Calculated properties

| Formula | System | Method | Remark | Result |
|---|---|---|---|---|
| antiparallel bilayer of MoGe2N4 in AbBcBbA CbBaBbC stacking | stacking order: bottom → top, anions: uppercase | rev-vdW-DF2 | not checked against measurements | valence band edge referenced to the upper vacuum level -5.683 eV; conduction band edge with respect to the vacuum level above the slab -4.748 eV |
| an α-In2Se3-type monolayer of AlInS3 (S-Al-S-In-S from the bottom) | the polar form is the one with its fourfold metal below, in the reversed form with its fourfold metal above, on the polar form's lattice | PBEsol with spin-orbit coupling | not checked against measurements | K-point valence band edge referenced to the upper vacuum level -5.558 eV; CBM at Γ vs. vacuum (top surface) -3.920 eV |